Calculated properties

Hf7Ti5Sb4As2 (space group P-4m2) | r2SCAN | average volume per atom 19.4 Å3/atom
Ba3Lu2O6 (space group I4/mmm) | r2SCAN | average volume per atom 18.0 Å3/atom